Formula; Space group; System; Functional; Remark; Result
aqueous-phase reaction between HF and SiF(OH)2(OSiH3) forming SiH3(OH) and SiF2(OH)2; -; 1 M undissociated species in pure water, implicit solvent only; PBE0-D3(BJ)/SMD//B3LYP-D4; "checked against only a few measurements; the continuum hydrates HF too weakly"; free-energy change ΔG from reactants to products at 25 °C -23.9 kJ mol⁻¹
Ru2Al3; I4/mmm; Os2Al3-type, uniaxial tension along [100], other stress components relaxed; DFT (r2SCAN); -; "transverse strain perpendicular to the loading direction and to [010] at 13.8% tensile strain -3.4 %; transverse strain perpendicular to the loading direction and to [010] at 15% tensile strain -3.7 %"
tantalum nitride (TaN); P-6m2; WC structure, sheared on the (10-10) plane in the [0001] direction, all other stresses zero; RPBE; the same calculation in r2SCAN missed its lab check; ideal shear strength τ_max (first peak of true stress vs. strain) 23.4 GPa
the gas-phase oxidative addition RuCl2(CO)2 + Si2H6 → Ru(SiH3)2Cl2(CO)2; -; -; ωB97M-V//ωB97X-D3(BJ); this method missed its lab check on activation energies; enthalpic barrier at 298 K from infinitely separated reactants along the triplet reaction path 46.4 kJ mol⁻¹
amorphous Si3N4 surface with 4.3 NH2 nm⁻² and 4.3 NH nm⁻²; -; "tetrakis(dimethylamido)hafnium adsorbed on a full inhibitor layer of butanoic acid (bound by nPrCOOH + NH2* → C4H7O2* + NH3; 4.3 per nm²), lateral cell area 1.16 nm², under 10 Pa of gas"; transition-state theory on r²SCAN+rVV10; "not checked against measurements; one patch of a glass that a learned potential made; the slab has a lower form; with estimated vibrations"; log10 of the equilibrium fractional coverage of the molecular (non-dissociated) precursor state at 250 °C, ignoring its reactions -9.0
wurtzite GaN with 8.33% Lu on the cation sublattice; -; (0001) layer under equibiaxial strain of -1%, one Ga44Lu4N48 special quasi-random cell, domain-wall-free polarity inversion through the h-BN-like layered structure; r²SCAN+rVV10; -; "volume per cation site (TS) 22.98 Å3; axial ratio c/a at the transition state 1.637; computed electronic band gap (at the transition state) 2.43 eV"
monoclinic hafnia; -; As(Hf), N↑ − N↓ equivalent to 1 μB at q = -2 and 0 μB at q = -3; HSE06 + one-dimensional multiphonon theory; "one charge is never the lowest (negative U); the same atoms are lower as another defect; such values missed their lab check badly, and real capture can be far faster"; "direct multiphonon-emission cross section for conduction-band electron capture at 300 K, q = -2 2.7e-19 cm²; direct multiphonon-emission cross section for conduction-band electron capture at 150 K, q = -2 4.8e-21 cm²; direct multiphonon-emission cross section for conduction-band electron capture at 450 K, q = -2 1.8e-18 cm²; direct multiphonon electron capture coefficient at 300 K for the defect in charge state -2 2.6e-12 cm³/s; local Arrhenius activation energy of the electron-capture cross-section σn at about 300 K, trap charge -2 before capture 0.13 eV"
gas-phase dissociative ionization e⁻ + 4-ClC6H4NH2 → C6H6N (SMILES Nc1cc[c]cc1) + Cl⁺ + 2 e⁻; -; parent molecule: 4-chloroaniline; B2GP-PLYP-D3(BJ)//ωB97X-D3(BJ); this method's mean absolute error is over its lab check's limit; thermochemical onset at 0 K 17.07 eV
interstitial F in amorphous In-Ga-O with an In/Ga atomic ratio of 1/1; -; q = -1, fluoride, d(F–Ga) = 1.97 Å, d(F–In) = 2.24 Å; DFT (r2SCAN); a learned potential made the glass; "largest harmonic vibrational wavenumber with only the defect atoms free to move 384 cm⁻¹; Bader partial charge on that fluorine -0.80 e"
wz-AlN:Ga,La with 8.33% Ga and 8.33% La as percentages of all cation sites; -; 0 GPa, Al40Ga4La4N48 quasirandom supercell, single configuration; DFT (LDA); -; "static dielectric constant in the c-plane, strain-clamped 10.16; static relative permittivity εr along c at constant strain 11.78"
Al3Sc; Pm-3m; Rh on Al's site; DFT (r2SCAN); -; "Rh Bader charge -2.35 e; Rh magnetic moment 0.0 μ_B; trace of the relaxation volume tensor -2.9 Å3; nearest Rh–Al separation 2.76 angstrom; nearest Rh–Sc separation 2.95 angstrom"
gallium nitride (GaN); P6_3mc; ordered alloy with aluminum at a site fraction x = 1/4 on the gallium sublattice, wurtzite, charge-neutral Ga3AlN4 supercell, space group P3m1, Al occupying entire (0001) planes, uniaxial tension along [0001], other stress components relaxed; DFT (r2SCAN); -; "Ga-N bond length (most elongated bond of this type) under a tensile strain of 0% 1.964 angstrom; Ga-N bond length (most elongated bond of this type) under a tensile strain of 1% 1.974 angstrom; Ga-N bond length (most elongated bond of this type) under a tensile strain of 2.5% 1.993 angstrom; Ga-N bond length (most elongated bond of this type) under a tensile strain of 5% 2.028 angstrom; Ga-N bond length (most elongated bond of this type) under a tensile strain of 7.5% 2.073 angstrom; Ga-N bond length (most elongated bond of this type) under a tensile strain of 10% 2.129 angstrom"
oxygen vacancy (V_O) in amorphous indium gallium zinc oxide with In:Ga:Zn = 2:1:3; -; 162-atom cell, configuration 5, Fermi energy at the conduction band edge, ½O2 reference; hybrid DFT (HSE06); "a learned potential made the glass; not checked against measurements"; formation plus migration energy for long-range diffusion, from the lowest-energy site, charge state +2 3.10 eV
amorphous In-Ga-Zn oxide (In:Ga:Zn = 1:1:4); -; "O atom (bonded to 3 In and 1 Zn; 2.74 Å from the defect) at an O vacancy holding one H (charge -1; as H on metal; the missing O was bonded to 1 In and 3 Zn; nearest metals Zn at 1.6 Å, Zn at 1.8 Å, In at 2.0 Å, Zn at 2.1 Å and Zn at 3.5 Å)"; HSE06 on r²SCAN geometries; "such values missed their lab check; a learned potential made the glass; it may ionize in a larger cell; metals trap two of the electrons, and in HSE06 such forms are almost never as stable as charge +1"; ¹⁷O quadrupole coupling constant (C_Q) 2.18 MHz
In atom occupying an Ta site in amorphous Ru50Ta50; -; averaged over sites; RPBE on r²SCAN geometries; "the same calculation in r2SCAN missed its lab check; a learned potential made the glass; only 2 sites gave a value; sites were chosen for an easy hop of the host's atom"; vacancy-mechanism activation energy referenced to Ta self-diffusion, ΔEm − Eb with Eb positive for attraction -0.69 eV
gas-phase dissociation TiCl4(NCMe)⁺ → TiCl4⁺ + MeCN; -; NCMe: acetonitrile; ωB97M-V//ωB97X-D3(BJ); not checked against measurements; dissociation energy at 0 K 2.18 eV
cyclo[CCHCHCHCH] adsorbed on Al/Co-terminated CoAl(110); -; -; RPBE//rev-vdW-DF2; the same calculation in rev-vdW-DF2 missed its lab check; formation energy relative to CH4(g) and H2(g) 7.21 eV
loss of one H atom from adsorbed CH2CH to the W(110) surface, leaving C2H2* and H*; -; -; rev-vdW-DF2; not checked against measurements; ΔE_rxn (species adsorbed separately) -1.31 eV
gas-phase ion-pair formation e⁻ + Mo(O)MeCl → Mo(O)Me⁺ + Cl⁻ + e⁻; -; -; CCSD(T)//ωB97X-D3(BJ); "not checked against measurements; some of this molecule's thresholds have a large triples correction"; thermochemical onset at 0 K 8.65 eV
aqueous [TaO(C6H4NO2)(OH)2(H2O)] complex; -; "octahedral, singlet, ligand bound by 1 carboxyl O and 1 ring N; ligand, in any protonation state: picolinate"; B3LYP-D4/C-PCM with 12 explicit outer waters; -; "⟨r(Ta–O_carboxyl)⟩ 2.094 angstrom; dav(Ta–N_ring) 2.318 angstrom; ⟨r(Ta–O_oxo)⟩ 1.800 angstrom; average Ta–OH bond length 1.931 angstrom; mean Ta–O(water) bond distance 2.292 angstrom; number of solute–outer water hydrogen bonds with the solute as donor 4"
loss of H⁻ from GeH2(C2H4) on gas-phase electron attachment to leave neutral GeH(C2H4); -; -; PBE0-D3(BJ)//ωB97X-D3(BJ); not checked against measurements; thermochemical onset at 0 K 2.18 eV
gas-phase dissociative electron attachment e⁻ + ZnEt2 → ZnEt + C2H5⁻; -; -; ωB97M-V//ωB97X-D3(BJ); not checked against measurements; thermochemical onset at 0 K 3.05 eV
fluorite-type PtSn2; -; r2SCAN-relaxed structure; HSE06 + Boltzmann transport with a constant relaxation time; "the same calculation in r2SCAN missed its lab check on Hall coefficients for a constant mean free path; the mean Hall coefficient's sign depends on the scattering that is assumed"; weak-field ordinary Hall coefficient at 295 K 0.826 ×10⁻¹⁰ m³/C
4H-silicon carbide; P6_3mc; Ru(Si), at the 2b Wyckoff position with 4 C nearest neighbours, average distance 1.89 Å; DFT (r2SCAN); -; "net atomic charge of Ru from Bader analysis, defect charge state +2 1.00 e; net atomic charge of Ru from Bader analysis, defect charge state +1 0.89 e; net atomic charge of Ru from Bader analysis, defect charge state 0 0.76 e; net atomic charge of Ru from Bader analysis, defect charge state -1 0.66 e"
osmium (Os); P6_3/mmc; isolated [10-10] wire in vacuum, 1.65 nm in diameter,, 72 atoms/cell; DFT (r2SCAN); -; "average change in bond distances from the unrelaxed bulk cut to the optimized geometry -1.1 %; maximum wire width measured from nucleus to nucleus 15.6 angstrom"
gas-phase reaction BH2(NH2) → BH2 + NH2; -; -; a collision-limit estimate on ωB97M-V//PBE0-D3(BJ); not checked against measurements; "log10(k∞,max/s⁻¹) at 200 °C -47.6; log10(k∞,max/s⁻¹) at 300 °C -36.1; log10(k∞,max/s⁻¹) at 400 °C -27.9"
the gas-phase dissociation AlMe(OMe) → AlMe + OCH3; -; -; B2GP-PLYP-D3(BJ)//ωB97X-D3(BJ); not checked against measurements; D_0 3.43 eV
the gas-phase dissociative ionization e⁻ + Si(O)MeF → SiMeF⁺ + O + 2 e⁻; -; -; r²SCAN-D4//ωB97X-D3(BJ); not checked against measurements; thermochemical onset at 0 K 14.92 eV
amorphous 2:1:2 indium-gallium-zinc oxide; -; "H atom (neighbours Zn at 1.69 Å (which has 4 O), In at 2.04 Å (4 O); nearest O at 2.35 and 2.56 Å) at interstitial H (charge 0; as H on metal; nearest metals Zn at 1.7 Å, In at 2.0 Å, Zn at 3.1 Å, In at 3.2 Å and Ga at 3.3 Å)"; HSE06 on r²SCAN geometries; "a learned potential made the glass; the structure isn't a minimum in HSE06; this form is never the stable one in HSE06"; spin-up minus spin-down s-electron count in the atomic PAW sphere 0.168 electrons
copper(I) oxide (Cu2O); Pn-3m; F(O), growth conditions chosen to minimise the dopant's formation energy, chemical potentials of -2.8 eV (F) and -1.57 eV (O) referenced to the elements; r²SCAN with HSE06 band edges; not checked against measurements; "formation energy at the VBM for charge state +1 1.56 eV; formation energy at the VBM for charge state 0 1.58 eV; formation energy at the VBM for charge state -1 2.58 eV; formation energy (EF = Eg/2) 1.56 eV"
sapphire (aluminum oxide); -; Ge(Al)–H(i) complex, charge 0, atom: O with 3 Al at 1.89 to 1.98 Å and 1 Ge at 2.04 Å, 2.0 Å from the defect; HSE06 ΔSCF on r²SCAN geometries; such values missed their lab check; O 1s XPS chemical shift relative to the defect-free host 0.13 eV
gas-phase reaction SiHCl3 + H2O → SiHCl2(OH) + HCl; -; -; transition-state theory on ωB97M(2)//PBE0-D3(BJ); "not checked against measurements; the barrier from the reactants' complex may be much higher"; "log10 of the rate per molecule in s⁻¹ at a co-reactant partial pressure of 100 Pa and 200 °C -6.1; log10 of the rate per molecule in s⁻¹ at a co-reactant partial pressure of 100 Pa and 300 °C -4.6; log10 of the rate per molecule in s⁻¹ at a co-reactant partial pressure of 100 Pa and 400 °C -3.5"